Calculated properties

tetragonal InTe (space group #140), -0.75% uniaxial strain parallel to [110] by DFT-PBE -> lowest Γ-point phonon frequency excluding acoustic modes (imaginary reported as negative) -85.23 1/cm
HfSiC$_2$ (space group #156) by RPBE -> hole effective mass m$_h$* harmonically averaged over directions 0.906 m_e
Ga$_4$NP$_2$Sb (space group #115) by DFT-r2SCAN -> volume 19.5 Å^3/atom
CuAu-type NiPt by DFT-PBEsol -> magnetic moment per atom 0.53 μ_B/atom; vs lab value: NiPt (disordered, Fm-3m): saturation moment per atom 0.25 μB (disordered, vibrating sample magnetometer)